r2SCAN meta-GGA run on cubic PtAl2 (Fm-3m), fluorite phase, relaxed tensile test along [100], constant confining pressure of 4 GPa, σ and ε referenced to the hydrostatically compressed crystal (remark: past the first instability in r2SCAN) finished: volume change at 25% tensile strain = 4.5 %, volume change at 27.5% tensile strain = 5.2 %, volume change at 30% tensile strain = 6.0 %, volume change at 32.5% tensile strain = 6.9 %, volume change at 35% tensile strain = 8.1 %, volume change at 37.5% tensile strain = 9.0 %